r2SCAN gives V2NiSi [P4/mmm, No. 123] a density of states at the Fermi energy of 0.60 per eV per atom.